{"compound": "Ge8S3Se3Te2", "space_group": "Cm", "system": "freestanding sheet, number of layers: 1", "method": "r2SCAN+SOC", "remark": "doubtful", "electron affinity χ [eV]": 3.53}
{"compound": "BaCd", "space_group": "Pm-3m", "method": "hybrid DFT (HSE06)", "calculated band gap [eV]": 0.00}
{"compound": "Ge3Si", "space_group": "R-3", "system": "As substituting for Si, 1 in 16", "method": "GFN1-xTB (tight binding)", "average DOS within approximately ±0.4 eV of the Fermi level [states/eV per atom]": 0.243}
{"compound": "NiPt", "space_group": "C2/m", "system": "Ag dopant on a Ni site (Ag_Ni) (next to 4 Ni and 8 Pt), sublattice concentration 1/16", "method": "MACE-MPA-0 (machine-learned potential)", "substitution energy [eV]": 0.61}
{"compound": "Ba4SiGe", "space_group": "R-3m", "method": "HISS+SOC", "calculated band gap [eV]": 0.44}
{"compound": "IrRu3O8", "space_group": "Immm", "method": "DFT (r2SCAN)", "atomic volume [A^3/atom]": 10.4}
{"compound": "RhCoNiAl3", "space_group": "P3m1", "system": "(11-20) surface, 4.1 Å film", "method": "hybrid DFT (HSE06)", "remark": "doubtful", "electron work function [eV]": 4.76}
{"compound": "Ag7AuAlGeSb", "space_group": "Cm", "method": "PET-OMAD-S (machine-learned potential)", "B0 [GPa]": 100}
{"compound": "LuAlO3", "space_group": "Pnma", "system": "(001) surface, 10.2 Å film", "method": "DFT (r2SCAN)", "surface energy σ [J/m²]": 1.90}
{"compound": "SrAg3Ga", "space_group": "I4mm", "system": "neutral native Ga interstitial (Ga_i), simulation box of 25 atoms", "method": "hybrid DFT (HSE06)", "average DOS within approximately ±0.4 eV of the Fermi level [states/eV per atom]": 0.348}
{"compound": "YScN2", "space_group": "I41/amd", "system": "(110) surface, 16.6-Å-thick slab", "method": "r2SCAN+D3(BJ)-ATM", "surface energy σ [J/m²]": 2.55}
{"compound": "scandium dioxide", "space_group": "C2/m", "system": "Se dopant on an O site (Se_O) (next to 4 Sc), sublattice concentration 1/16", "method": "hybrid DFT (HSE06)", "calculated widest DOS gap near the Fermi level EF [eV]": 4.242, "calculated energy gap between occupied and unoccupied states [eV]": 4.242}
{"compound": "YHfCo4", "space_group": "F-43m", "system": "La dopant on an Y site (La_Y), sublattice concentration 1/4", "method": "DFT (r2SCAN)", "spin polarisation near the Fermi level [%]": -36.27}
{"compound": "Mg2AuAg", "space_group": "Fm-3m", "system": "(110) surface, 18.5-Å-thick slab", "method": "HISS", "average DOS within approximately ±0.2 eV of the Fermi level [states/eV per atom]": 0.262}
{"compound": "Y3ScIn4", "system": "(110)-oriented film, thickness: approx. 10 Å", "method": "DFT (LDA)", "average DOS within approximately ±0.2 eV of the Fermi level [states/eV per atom]": 0.869}
{"compound": "Ti5ZnAl4", "space_group": "P4/mmm", "system": "neutral Ti vacancy (site 1 of 3), 40-atom cell, from the pure elements", "method": "DFT-PBEsol", "E_form [eV]": 1.90}
{"compound": "chalcopyrite CuGaTe2", "space_group": "I-42d", "system": "Ge substituting for Cu, 1 in 16", "method": "DFT (r2SCAN)", "a-axis lattice constant [Å]": 6.071, "unit-cell edge length c [Å]": 12.09, "average of the 4 shortest interatomic distances from the doping site [Å]": 2.866, "volumetric strain based on volume per atom [%]": 1.948}
{"compound": "Pb4SnSe2Te3", "space_group": "Imm2", "system": "(010) surface, 12.6-Å-thick slab", "method": "hybrid DFT (HSE06)", "remark": "doubtful: the k-points may have missed a band edge, or a crossing of bands", "calculated smallest direct gap [eV]": 1.397}
{"compound": "CsLiCdTe2", "space_group": "I-4m2", "method": "PET-OMat-S (machine-learned potential)", "atomic volume [A^3/atom]": 35.3}
{"compound": "Ba2ZnO3", "space_group": "C2/c", "method": "hybrid DFT (HSE06)", "remark": "doubtful: it includes the strain energy of another functional's geometry", "formation energy from the elements [eV per atom]": -2.32}
{"compound": "Mg2HgZnS4", "space_group": "I-42m", "method": "SCAN+rVV10", "atomic volume [A^3/atom]": 22.2}
{"compound": "Li4Ag3", "space_group": "I4/mmm", "method": "DFT (r2SCAN)", "a-axis lattice constant [Å]": 3.254, "unit-cell edge length c [Å]": 20.76, "mass density [g/cm^3]": 5.311, "mean distance to the closest neighbouring atom [Å]": 2.720, "average bond length from Li to its 14 closest atoms [Å]": 2.920}
{"compound": "Zr3RuAl3Ge2", "space_group": "P31m", "method": "LDA (VWN)", "average DOS within approximately ±0.4 eV of the Fermi level [states/eV per atom]": 0.554}
{"compound": "Fe3Si", "space_group": "P63/mmc", "method": "hybrid DFT (HSE06)", "average DOS within approximately ±0.4 eV of the Fermi level [states/eV per atom]": 0.338, "spin polarisation near the Fermi level [%]": -27.29, "largest single-site spin moment (m_max) [μB]": 3.064, "expt.": "Fe3Si (DO3, Fm-3m): ordered moment 2.2 μB (for Fe, B site)"}